Calculated properties

| Compound | Space group | System | Functional | Remark | Result |
|---|---|---|---|---|---|
| SrSi | Cmcm | keeping the CaSi lattice | GGA-PBEsol | - | density of states within about 0.2 eV of the Fermi energy 0.358 states/eV per atom; mean Fermi velocity ⟨vF⟩ 3.559 10⁵ m/s; unscreened plasma energy averaged over polarisation directions 2.541 eV; direction-averaged resistivity scaling figure of merit (ρ0λ) 32.09 10⁻¹⁶ Ω m² |
| η-AuSn4 | Ccce | - | GGA-PBEsol | doubtful | density of states within about 0.2 eV of the Fermi energy 0.478 states/eV per atom |
| InScAsI | P-6m2 | - | rev-vdW-DF2 | - | density of states within about 0.2 eV of the Fermi energy 0.404 states/eV per atom |
| Hf2SSe2Te | P3m1 | - | optB86b-vdW | - | density of states within about 0.2 eV of the Fermi energy 0.196 states/eV per atom |
| ordered Hf0.5Ti0.5N | P-6m2 | - | GGA-PBEsol | - | density of states within about 0.2 eV of the Fermi energy 0.267 states/eV per atom |
| CsLa2CAs | P4mm | keeping the CsY2CAs lattice | GGA-PBE | - | density of states within about 0.2 eV of the Fermi energy 0.505 states/eV per atom |
| YPbNI2 | P-6m2 | - | rVV10 | doubtful | density of states within about 0.2 eV of the Fermi energy 0.247 states/eV per atom |
| ZrTe2 | P-3m1 | - | PBE+D3(BJ) | - | density of states within about 0.2 eV of the Fermi energy 0.337 states/eV per atom; mean Fermi velocity ⟨vF⟩ 5.361 10⁵ m/s; unscreened plasma energy averaged over polarisation directions 3.155 eV; intraband plasma energy for polarisation parallel to the basal plane 3.557 eV; ħω_p,c 2.136 eV; direction-averaged resistivity scaling figure of merit (ρ0λ) 28.63 10⁻¹⁶ Ω m² |